Simulation summary

[r²SCAN+D3(BJ)-ATM] LiAgSc2S4 in I-4: ΔHf = -1.62 eV/atom
[LDA] MgAl2Se4 in I-42m: ΔHf = -0.95 eV/atom
[optB88-vdW] MoTa in Imma, #74 (remark: doubtful: it includes the strain energy of another functional's geometry): ΔHf = -0.18 eV/atom
[HSE06] Fe2Ga in I4/mcm: ΔHf = 0.11 eV/atom
[PET-OMat-S (machine-learned potential)] TiSi5C6 in P3m1: ΔHf = -0.20 eV/atom
[MACE-MPA-0 (machine-learned potential)] Cs2O8PbSSe in R3m, #160: ΔHf = -1.58 eV/atom
[rVV10] NSSb in P2_1/c, #14: ΔHf = -0.14 eV/atom
[PET-OMat-S (machine-learned potential)] ordered Rb0.5Na0.5TlSi in P4mm, #99: ΔHf = 0.21 eV/atom